Task: estimate the HSE06 on r²SCAN geometries result for an O atom (bonded to 2 In and 1 Zn; 3.13 Å from the defect) at an O vacancy holding one H (charge -1; as H on metal; the missing O was bonded to 2 In and 1 Zn; nearest metals In at 1.6 Å, In at 1.8 Å, Zn at 2.2 Å, Zn at 2.6 Å and In at 3.4 Å) in amorphous InGaZnO4 of low density (5.24 g/cm³) (remark: such values missed their lab check; a learned potential made the glass; metals trap two of the electrons, and in HSE06 such forms are almost never as stable as charge +1).
Answer: quadrupole coupling C_Q of ¹⁷O 5.77 MHz